Simulation summary

## In3GaTe2Se2 (Pm)
rev-vdW-DF2 results
atomic volume: 31.7 Å³/atom